elementary step cyclo[CH(SiH₂)CHCHCHCH]* → C5H5* + SiH₂* on HfSi(210) (Si termination, cell axes b < c < a) | r²SCAN+rVV10//rev-vdW-DF2 (remark: the same calculation in rev-vdW-DF2 missed its lab check) | forward barrier E_a,fwd, referenced to the adsorbed reactant: 0.40 eV
elementary step TiCl₄* → TiCl₃* + Cl* on Al₃Ti(110) (Al termination) with C₂H₅ pre-adsorbed at 5.7 per nm², simulation cell of 1.4 nm² in the surface plane | r²SCAN+rVV10//rev-vdW-DF2 (remark: the same calculation in rev-vdW-DF2 missed its lab check on clean surfaces' barriers; the program warned about an electronic state; the layer rearranges into a higher form than its reference, and a lower one may exist; only an estimate, as no saddle converged) | forward barrier E_a,fwd, referenced to the adsorbed reactant: 1.04 eV | transition-state energy relative to the gas-phase reactant: 0.65 eV